Simulation summary

GaAl2B2P5 (Imm2) by GGA-PBEsol → shear modulus (Hill average) 66.07 GPa, Young's modulus (Hill average) 165.0 GPa, Poisson's ratio (Hill average) 0.249, Vickers hardness (empirical estimate) 9.977 GPa, longitudinal speed of sound in a polycrystal 8.085 km/s
VOsSb (No. 216) by PET-OMat-S (machine-learned potential) → shear modulus (Hill average) 24.98 GPa, Young's modulus (Hill average) 70.79 GPa, elastic constant C11 190.2 GPa, elastic constant C12 118.5 GPa, elastic constant C44 19.54 GPa, Poisson's ratio (Hill average) 0.417
LiInAs (No. 164) by GGA-PBEsol → shear modulus (Hill average) 27.68 GPa, Young's modulus (Hill average) 68.62 GPa, elastic constant C11 83.87 GPa, elastic constant C12 21.36 GPa, elastic constant C13 25.05 GPa, elastic constant C33 84.23 GPa
Ag₂AsGaO₄ (No. 164) by MACE-MPA-0 (machine-learned potential) → shear modulus (Hill average) 38.24 GPa, Young's modulus (Hill average) 102.9 GPa, elastic constant C11 145.9 GPa, elastic constant C12 68.49 GPa, elastic constant C13 75.75 GPa, elastic constant C33 328.7 GPa